With HSE06, we obtain for MoNb₂Ta₅C₈ in Pm (remark: doubtful: it includes the strain energy of another functional's geometry) an E_mix (ref. Ta₃NbC₄ and NbMo₃C₄, both Fmm2) of 2.790 meV/atom.